Simulation summary

crystal & symmetry & case & theory & relative volume change [%] \\
\hline
AlBP$_{2}$ & P$\bar{4}$m2 & at 20 GPa & PBEsol & -12.56 \\
MgMoN2 & P63/mmc & at 4 GPa & PBEsol & -1.465 \\
β-tin & I4$_{1}$/amd & at 1.5 GPa & PBEsol & -2.480 \\
delafossite copper aluminum oxide & R$\bar{3}$m & at 12 GPa & PBEsol & -5.925 \\
hcp cadmium & - & at 2 GPa & r2SCAN & -3.594 \\
K$_{4}$ZnAs$_{2}$ & R$\bar{3}$m & at 1 GPa & r2SCAN & -5.181 \\
ScGaN2 & R-3m & at 4 GPa & PBEsol & -1.736 \\
AlBNAs & R3m & at 2 GPa & PBEsol & -1.259 \\
hexagonal close-packed lutetium & - & at 1.5 GPa & PBEsol & -2.775 \\
wurtzite indium nitride & P6$_{3}$mc & at 5 GPa & PBEsol & -3.334 \\
breithauptite (nickel antimonide) & P6$_{3}$/mmc & at 15 GPa & PBEsol & -8.863 \\
NaInSe2 & R-3m & at 4 GPa & PBEsol & -7.715 \\
Be & P63/mmc & at 5 GPa & PBEsol & -3.716 \\
rutile tin dioxide & - & at 3 GPa & PBEsol & -1.530 \\
CaC2-type lanthanum dicarbide & - & at 4 GPa & PBEsol & -3.663 \\
L1₁-ordered PtCu & - & at 5 GPa & PBEsol & -2.051 \\
rhombohedral KNbO3 & R3m & at 4 GPa & PBEsol & -2.610 \\
RuO2 & P42/mnm & at 6 GPa & PBEsol & -2.037 \\
stishovite (SiO2) & P42/mnm & at 7.5 GPa & PBEsol & -2.412 \\
anatase titanium dioxide & I4$_{1}$/amd & at 5 GPa & PBEsol & -2.667 \\
AlB2-type niobium diboride & P6/mmm & at 2 GPa & PBEsol & -0.654 \\
211 MAX phase Nb$_{2}$AlC & - & at 2 GPa & PBEsol & -1.041 \\
hexagonal cadmium selenide & - & at 3 GPa & PBEsol & -4.974 \\
alpha-zirconium & P6$_{3}$/mmc & at 1.5 GPa & PBEsol & -1.493 \\